DFT results

N1 Ti3 Zn3 (Fd3̄m), (110) face, top layer Zn, then 2 Ti / r²SCAN / work function 3.92 eV
1T-HfS₂, vanadium-on-Hf substitution / r²SCAN+rVV10 with HSE06 band edges / (0/+1) CTL above the VBM 0.31 eV / donor ionization energy (0/+1) 1.55 eV / acceptor ionization energy (-1/0) 0.67 eV / (-1/0) CTL below the CBM 1.19 eV / (-2/-1) CTL above the VBM 1.51 eV / (-2/-1) CTL below the CBM 0.34 eV
CsCl-type SrS, (111) face, top layer a half layer of S, then Sr / r²SCAN / shift of the outer S atoms toward the vacuum, relative to the slab midplane -0.06 Å
Ni4 Ti3 (R3̄), (101̄1) face, top layer a half layer of Ni, then Ni and Ti / r²SCAN / surface energy per unit area 2.36 J/m^2